[HSEsol] Hg3Cd2ZnTe6 [#1] (remark: doubtful: it includes the strain energy of another functional's geometry): formation energy referenced to the Cm phases of ZnHgTe2 and CdHgTe2 = 1.515 meV atom⁻¹
[HSEsol] Zn2CdHg3Te6 [Cm] (remark: doubtful: it includes the strain energy of another functional's geometry): formation energy referenced to the Cm phases of ZnHgTe2 and CdHgTe2 = 6.004 meV atom⁻¹